Within MP2 (PySCF, basis: jun-cc-pV(Q+d)Z), the insertion of Al(SH) into H3Si-SiH3 is found to have a reaction energy E$_{rxn}$ of -98.15 kJ/mol and a S–T splitting of the inserting fragment of 216.12 kJ/mol.